* BiScTeO6 (P-31c), (10-12) face, O termination above O and O: DFT-r2SCAN outward displacement of the outermost O atoms relative to the slab centre -0.03 Å